Formula  Symmetry  System  Functional  min. optical phonon freq. at Γ (imag. as negative) [cm-1]
HgZnSTe  Pmm2  +1.6% biaxial strain in the (001) plane, other dimensions held  Stillinger-Weber (force field)  83.45
WMoO6 (tungsten molybdenum oxide)  Pm  -1.2% uniaxial strain along [010]  rVV10  80.59
Ga3PAs2  Cm  +2% uniaxial strain along [010], other dimensions held  GFN1-xTB (tight binding)  55.58
CaF2-type CoSi2  -  -1% biaxial strain in the (001) plane  GFN1-xTB (tight binding)  294.1
B2NAs  R3m  -  PBE  229.7
B2 NiAl  -  +1.6% biaxial strain in the (111) plane, other dimensions held  PBE  270.2
Ga4As2NSb  Pm  -  PET-OMat-S (machine-learned potential)  56.09
NiSi2 (nickel silicide)  Fm-3m  -1.6% uniaxial strain along [001]  PET-OMAD-S (machine-learned potential)  310.0
hexagonal close-packed Ru  -  -  CHGNet 0.3.0 (machine-learned potential)  82.42
TiPtS4 (titanium platinum sulfide)  P3m1  -  MACE-MPA-0+D3(BJ) (machine-learned potential)  30.11
ScInO3 (scandium indium oxide)  R3c  -3% biaxial strain in the (0001) plane  PET-OMAD-S (machine-learned potential)  142.0
NaGaF4 (sodium gallium fluoride)  R-3m  -  LDA  111.5
NbAs (niobium arsenide)  I41md  +1.5% uniaxial strain along [100]  PBE  142.1
LiAgO  F-43m  -  PBE  -63.34
wurtzite GaN  P63mc  +2% biaxial strain in the (0001) plane  PET-MAD-S 1.6 (machine-learned potential)  143.7
CeRu2Si2 (cerium ruthenium silicide)  I4/mmm  -0.5% biaxial strain in the (001) plane  PBEsol  118.3